Computed values

Sc2GeTe4 (space group C2/m); vdW-DF-cx; enthalpy of formation -0.88 eV atom⁻¹
CrTiNbO6 (space group P42nm); r2SCAN+U+rVV10; enthalpy of formation -2.93 eV atom⁻¹
Mg2Ge3O8 (space group P4332); DFT-HSE06; enthalpy of formation -2.06 eV atom⁻¹
WAl31 (space group Pm-3m); DFT-r2SCAN; enthalpy of formation -0.01 eV atom⁻¹
CoPdSb2 (space group P-3m1); DFT-r2SCAN; enthalpy of formation -0.22 eV atom⁻¹
Hf3Se4 (space group P63/m); DFT-r2SCAN; enthalpy of formation -1.38 eV atom⁻¹
TiTa4S10 (space group R3m); r2SCAN+rVV10; enthalpy of formation -1.24 eV atom⁻¹
Bi4As2Se3 (space group P-3m1); vdW-DF3-opt2; enthalpy of formation -0.20 eV atom⁻¹
Sr3In3Al2 (space group Cmcm); DFT-r2SCAN; enthalpy of formation -0.49 eV atom⁻¹
CaCuPb3 (space group Cmmm); DFT-r2SCAN; enthalpy of formation -0.16 eV atom⁻¹
MgScAlO4 (space group P21/m); DFT-r2SCAN; enthalpy of formation -3.40 eV atom⁻¹
Rh2Ge (space group Pnma); r2SCANh; enthalpy of formation -0.56 eV atom⁻¹
ε-In2S3; r2SCAN+rVV10; enthalpy of formation -0.77 eV atom⁻¹; vs experiment: In2S3 (I41/amd): formation enthalpy = -355.6 kJ/mol, or -0.7371 eV/atom (298 K)
BaGe4O9 (space group P321); DFT-HSE06; enthalpy of formation -1.98 eV atom⁻¹
K3TcN3 (space group P21/c); DFT-r2SCAN; enthalpy of formation -0.39 eV atom⁻¹
Ir3Si (space group I4/mcm); DFT-PBEsol; enthalpy of formation -0.41 eV atom⁻¹; vs experiment: formation enthalpy = -36.7 kcal/mol (298 K)
Y4Mg3Sn (space group R-3m); r2SCAN+rVV10; enthalpy of formation -0.33 eV atom⁻¹
Fe3Pd5 (space group Cmmm); DFT-r2SCAN; enthalpy of formation -0.13 eV atom⁻¹
AgBiTe2 (space group R-3m); r2SCAN+rVV10; enthalpy of formation -0.18 eV atom⁻¹
AuCu3-type NpGa3; DFT-r2SCAN; enthalpy of formation -0.43 eV atom⁻¹
Ti (space group P4132), non-spin-polarized; DFT-r2SCAN; enthalpy of formation 0.14 eV atom⁻¹
ZnSe2 (space group P-421m); DFT-r2SCAN; enthalpy of formation -0.47 eV atom⁻¹
CsTi2OSe2 (space group P4/mmm); DFT-r2SCAN; enthalpy of formation -1.96 eV atom⁻¹
ordered Mg0.5Hg0.5SiP2 (space group I-4); DFT-r2SCAN; enthalpy of formation -0.33 eV atom⁻¹
LiZn12 (space group I4/mmm); DFT-r2SCAN; enthalpy of formation -0.04 eV atom⁻¹
Pd5Se2 (space group C2/c); r2SCAN+rVV10; enthalpy of formation -0.21 eV atom⁻¹
Pt8Ga (space group I4/mmm); DFT-r2SCAN; enthalpy of formation -0.20 eV atom⁻¹
Fe4CoAl5 (space group P4/mmm); DFT-r2SCAN; enthalpy of formation -0.29 eV atom⁻¹
Mg2Rh3Si (space group R-3m); DFT-r2SCAN; enthalpy of formation -0.60 eV atom⁻¹
Cs2Sn2O3 (space group Pnma); r2SCAN+rVV10; enthalpy of formation -1.63 eV atom⁻¹
Rb2SiSb2 (space group Ibam); r2SCANh; enthalpy of formation -0.43 eV atom⁻¹
rhombohedral K2Sn2O3 (space group R-3m); DFT-HSE06; enthalpy of formation -1.42 eV atom⁻¹